Zr3Ni4Si4 (Immm); r²SCAN, at 300 K with vibrations; r2SCAN volume at 300 K including vibrational effects 14.29 Å3/atom
Sr2P2Se6 (P21/c); r²SCAN+rVV10; density 4.42 g/cm3; energy above the lowest-energy combination of other phases -152 meV atom⁻¹; cohesive energy (E_coh) 3.86 eV per atom
tetraindium triselenide (Pnnm); HSEsol; ΔEf -0.5 eV per atom
NdBr2Cl (Pm); r²SCAN+rVV10 (remark: 4f levels left out); calculated min. direct gap 3.99 eV
Fe2Al (P-3m1); DFT-r2SCAN; ΔEf -0.2 eV per atom
Cu2CoO4 (Fd-3m); r²SCAN+U, with independent particles; 248 nm k value of the film 0.98; Re(ñ) of the film at 248 nm 1.46
Mn2Fe5Al (I4/mmm); time-dependent r²SCAN; energy loss at the strongest EEL peak by time-dependent density functional theory 22.3 eV
TaVO4 (I41md); DFT-HSE06; HSE06 BTE mean free path Λ50 at 50% thermal conductivity accumulation at 300 K 74.0 nm; fractional four-phonon scattering rate Γ4/Γ_tot of heat-carrying phonons at 300 K from the HSE06 Boltzmann transport equation (BTE) 5.3 %
chromium niobate (C2/m); Boltzmann equation in r²SCAN+U; proportion of κ_lat due to intermode phonon tunnelling at 300 K (Boltzmann transport, r²SCAN+U) 1.46 %; mean phonon Γ/ω at 300 K (r2SCAN+U BTE) 0.93 %
Hf2CuAl3(01-15) surface (R-3m); r²SCAN+rVV10; specific surface energy 2.3 J/m^2
Bi2MgTe4 (R-3m), (0001) surface; DFT-r2SCAN; E_vac − E_VBM 5.4 eV
Ti6N(10-10) surface (P-31m); DFT-r2SCAN; E_vac − EF 3.3 eV